Calculated properties

zinc-blende MgSe (F-43m), +1.5% biaxial strain in the (001) plane / DFT-PBEsol / volume: 26 Å³ per atom
Zr3Cu2AuAl3 (P-62m) / hybrid DFT (HSE06) / volume: 17 Å³ per atom
TaVGe (Imma) / DFT (r2SCAN) / volume: 15 Å³ per atom
Ti2Ru3P2 (R3m) / hybrid DFT (HSE06) / volume: 14 Å³ per atom
MgSc₂Al (Fm3̄m) / hybrid DFT (HSE06) / volume: 21 Å³ per atom
ZrNi₄Sn (F4̄3m) / DFT (LDA) / volume: 13 Å³ per atom
ordered Sc₀.₅In₀.₅N (P4̄m2) / DFT (LDA) / volume: 14 Å³ per atom
ordered Mg₀.₂₅Cd₀.₇₅S (P4̄3m), -0.8% biaxial strain in the (001) plane / hybrid DFT (HSE06) / volume: 25 Å³ per atom